Calculated properties

Calculations on GaNi2SeS2 in P1, triclinic with r²SCAN yield a vibrational free energy at 50 K of 38 meV atom⁻¹, a vibrational free energy at 100 K of 34 meV atom⁻¹, a vibrational free energy at 200 K of 17 meV atom⁻¹, a vibrational free energy at 298 K of -10 meV atom⁻¹, a vibrational free energy at 600 K of -134 meV atom⁻¹ and a vibrational free energy at 1000 K of -357 meV atom⁻¹.